Simulation summary

compound  symmetry  case  method  remark  result  observed
K2Li2O4Rh  C2/m, #12  sodium-on-lithium substitution, Na doping level: 25%  PBE0  -  calculated gap between filled and empty levels 2.435 eV; net spin moment of the cell 2 μB; largest spin moment on one atom 0.611 μB  -
AlInPSb  P3m1, #156  (11-20) slab, film thickness 10.6 Å  r²SCAN  -  calculated smallest direct gap 1.334 eV  -
AsCaPt  Pmc21, #26  (110) slab, film thickness 11.7 Å  r²SCAN  -  ionization potential 3.80 eV  -
Nb5V  C2/m, #12  (100) slab, film thickness 14.5 Å  GGA-PBEsol  -  work function 3.82 eV  -
Ir4RuSc6  Immm, #71  -  PBEsol+DMFT  -  largest lasting moment of a d shell in the paramagnet 0.068 μB; largest instantaneous moment of a d shell 1.410 μB; mass enhancement of the quasiparticles 1.010  -
Br6CuMn  C2/m, #12  bismuth-on-copper substitution, 1 out of 4  SOGGA11  doubtful: it includes the strain energy of another functional's geometry  substitution energy -2.70 eV  -
CoMn2Sn  F-43m, #216  (110) slab, film thickness 8.4 Å  GGA-PBEsol  doubtful: the cells may be in different spin or electronic states, so their differences needn't come from the stated change  net magnetic moment 2.00 μB per atom  -
CrMoV2  P4/mmm, #123  neutral vanadium vacancy, pure-element reservoirs, 32-atom supercell  r²SCAN+rVV10  -  formation energy 3.80 eV  -
Br3GeIn  P-1, #2  neutral germanium vacancy, 30-atom supercell  AM05  -  calculated widest gap near the Fermi level 1.154 eV; calculated gap between filled and empty levels 1.154 eV  -
manganese distannide (MnSn2)  I4/mcm, #140  iridium-on-tin substitution, 1 out of 16  GGA-PBEsol  doubtful  substitution energy 1.23 eV  -
AgGaMg2Se4  I-42m, #121  (100) slab, film thickness 6.0 Å  HSE  -  calculated smallest direct gap 2.301 eV  -
gadolinium orthotantalate (GdTaO4)  P2/c, #13  (010) slab, film thickness 10.9 Å  GGA-PBEsol  -  net magnetic moment 1.17 μB per atom  -
HgZnS2  Pmc21  (010) surface, 6.9 Å film  r²SCAN+D3(BJ)-ATM  -  ionization potential 5.90 eV  -
Hf3PtSe8  C2/m  sheet, 1 layer  r²SCAN+D3(BJ)-ATM  -  electron affinity 4.80 eV  -
paramontroseite vanadium(IV) oxide  -  -  PBEsol+DMFT  -  calculated band gap 0.00 eV  VO2 (monoclinic): band gap 0.6 eV (semiconducting phase, approximate value)
As2Bi2Hf3Zr  P3m1, #156  lead-on-arsenic substitution (next to 6 Hf), 1 out of 8  HSE  -  substitution energy 2.90 eV  -
Br4F2Rb2V  I4/mmm, #139  -  LDA+U  -  net magnetic moment 0.11 μB per atom  -
Li2MnScSe4  P2/m, #10  neutral scandium vacancy, pure-element reservoirs, 32-atom supercell  PET-OMat-S (machine-learned potential)  -  formation energy 5.58 eV  -
Pd6ScTi  P4/mmm, #123  -  HSE  doubtful  density of states within about 0.4 eV of the Fermi level 0.289 states/eV per atom  -
Ag3K2O6Rb  P2/m, #10  -  r²SCAN-L  -  hole mass (harmonic mean over directions) 1.785 m_e; energy of mixing from RbAgO2 and KAgO2 in the Pmmm structure 2.456 meV/atom  -
Mo3Ta  P4/mmm, #123  neutral antisite tantalum on the molybdenum sublattice (site 2 of 4), 32-atom supercell  r²SCAN  -  density of states within about 0.4 eV of the Fermi level 0.478 states/eV per atom  -
Ba2ClN2  C2/c, #15  -  r²SCAN  -  density of states within about 0.4 eV of the Fermi level 0.404 states/eV per atom  -
GaMnNi3  -  (110) thin film, thickness ≈ 8 Å, indices referred to the ordered cell, Pd substituted for the outermost Ni  r²SCAN  doubtful: this method may have relaxed the cell to another structure than the given one  work function 4.43 eV  -
Au4In2Sb  P21/m, #11  neutral gold vacancy (8-fold site), pure-element reservoirs, 28-atom supercell  r²SCAN  -  formation energy 0.53 eV  -